Compound & Space group & Functional & Effective mass of electrons [m₀] \\
\hline
C11H11NO5 & P-1 & r2SCAN+rVV10 & 11.00 \\
Cs2CuCl2F4 & I4/mmm & r2SCAN meta-GGA & 1.20 \\
Ho$_{3}$NSe$_{3}$ & C2/c & r2SCAN meta-GGA & 0.54 \\
TlMgPuBr$_{6}$ (thallium magnesium plutonium bromide) & P$\bar{3}$1c & r2SCAN+rVV10 & 43.00 \\
RbIF$_{6}$ & R$\bar{3}$ & r2SCAN meta-GGA & 3.80 \\
La3CuCo2O9 & P-3c1 & r2SCAN+U & 2.10 \\
C$_{20}$H$_{14}$MnO$_{10}$ & P$\bar{1}$ & r2SCAN+rVV10 & 6.70 \\
francium oxide & R$\bar{3}$m & r2SCAN+rVV10 & 0.26 \\
KHg5Cl11 & C2/m & r2SCAN+rVV10 & 0.48 \\
Na$_{2}$WS$_{4}$ (sodium tungsten sulfide) & I$\bar{4}$2m & r2SCAN+rVV10 & 0.79 \\
Li$_{4}$MnSn$_{2}$Se$_{7}$ (lithium manganese tin selenide) & Cc & r2SCAN+rVV10 & 0.72 \\
ordered Cs$_{0.5}$Rb$_{0.5}$H & P4/mmm & r2SCAN+rVV10 & 0.50 \\
RbAgPuS3 & P21/m & r2SCAN+rVV10 & 5.90 \\
NaIn(IO$_{3}$)$_{4}$ & P2$_{1}$/c & r2SCAN+rVV10 & 2.30 \\
Os$_{2}$Ge$_{3}$ (osmium germanide) & Pbcn & r2SCAN meta-GGA & 0.47 \\
CuTiPS$_{5}$ & P$\bar{1}$ & r2SCAN+rVV10 & 1.60 \\
ordered RbMg$_{0.5}$Hg$_{0.5}$F$_{3}$ & Fm$\bar{3}$m & r2SCAN meta-GGA & 0.65 \\
vanadium(III) oxyfluoride & P2$_{1}$/c & r2SCAN+U & 9.10 \\
Pb$_{4}$MgSe$_{5}$ (lead magnesium selenide) & R$\bar{3}$m & r2SCAN+rVV10 & 0.25 \\
Ba$_{2}$Cu$_{2}$NiF$_{12}$ (barium copper nickel fluoride) & P$\bar{1}$ & r2SCAN+U & 2.70 \\
LaMoO4F & P21/c & r2SCAN meta-GGA & 4.30 \\
ZnIn$_{2}$SeS$_{3}$ & P2/m & r2SCAN+rVV10 & 0.19 \\
C$_{12}$H$_{12}$Br$_{2}$N$_{8}$ & C2/c & r2SCAN+rVV10 & 8.80 \\
Y3AuS6 & P-1 & r2SCAN meta-GGA & 0.81 \\
VMoTe$_{4}$ (vanadium molybdenum telluride) & P$\bar{6}$m2 & r2SCAN+rVV10 & 1.40 \\
C12H12CuN8 & P-1 & r2SCAN+rVV10 & 16.00 \\
EuLuCuS3 & Cmcm & r2SCAN meta-GGA & 0.83 \\
KAgSeF$_{6}$ & P312 & r2SCAN meta-GGA & 1.90 \\
RbMnSn$_{2}$Cl$_{8}$ (rubidium manganese tin chloride) & P$\bar{1}$ & r2SCAN+U+rVV10 & 1.80 \\
La$_{2}$TcO$_{5}$ (lanthanum technetium oxide) & I4/m & r2SCAN meta-GGA & 7.50 \\
CsSn$_{2}$Br$_{5}$ (cesium tin bromide) & I4/mcm & r2SCAN+rVV10 & 0.43 \\
TlPdIO$_{6}$ & P312 & r2SCAN meta-GGA & 1.50 \\